Simulation summary

crystal & system & functional & remark & adsorption energy with surface reaction, referenced to the gas-phase molecule (exothermic negative) [eV] \\
\hline
AlMe2(OiPr) adsorbed on fluorinated β-Ga2O3(010), with 2.9 terminal F and 8.7 bridging F per nm² & coverage 0.73 per nm², reacted: split into AlC4H10O (on F and Ga) and CH3 (on Ga), 1 Al-C bond opened & RPBE-D3//r2SCAN+rVV10 & not checked against measurements; counts from the monomer, though the vapour can be largely dimers; the surface is metastable, as it has a lower form; other products may be lower & -3.39 \\
clean monoclinic HfO$_2$($\bar{1}$11) substrate after Si$_2$Cl$_6$ adsorption & coverage 0.76 per nm², reacted: split into Si2Cl4 (on Hf and O) and 2 × Cl (on Hf), 2 Si-Cl bonds opened & rev-vdW-DF2//r2SCAN+rVV10 & not checked against measurements; other products may be lower & -3.54 \\
CF$_2$ adsorbate on Si(110) with a complete Si–H termination layer & coverage 0.80 per nm², reacted: CHF2 (with H from the surface, on Si) & HSE06-D3//r2SCAN+rVV10 & not checked against measurements; other products may be lower & -2.66 \\
amorphous SiO$_2$ bearing 4.1 Si-CH$_3$ per nm², with adsorbed ZrCl$_4$ & coverage 0.69 per nm², reacted: split into ZrCl3 (on O) and Cl (on Si), 1 Zr-Cl bond opened & rev-vdW-DF2//r2SCAN+rVV10 & not checked against measurements; one small patch, and a learned potential made the glass; other products may be lower & -1.29 \\